Simulation summary

* Ga$_4$NAs$_3$ [Pmm2]: HSE03 theoretical E$_g$ 0.0 eV
* ordered Ta$_{0.5}$Nb$_{0.5}$Mo$_4$ [Cmmm]: r²SCAN+SOC theoretical E$_g$ 0.0 eV
* FrAgCu2TeSe [C2/m], 2 + 2 superlattice: hybrid DFT (HSE06) theoretical E$_g$ 2.4 eV
* TaPt2Cu [Pmmm]: HISS+SOC theoretical E$_g$ 0.0 eV
* AuIn4AlSe8 [P-42m]: hybrid DFT (HSE06) theoretical E$_g$ 1.1 eV
* NbVW [P$\bar{3}$m1], +1.8% shear strain between [0001] and [1-100]: DFT (LDA) theoretical E$_g$ 0.0 eV
* ordered Ge$_{0.125}$Si$_{0.875}$ [I$\bar{4}$2m], +3% biaxial strain in the (001) plane, other dimensions held: GFN1-xTB (tight binding) theoretical E$_g$ 0.4 eV
* Na3VO4 [P-43m]: DFT (LDA) theoretical E$_g$ 3.9 eV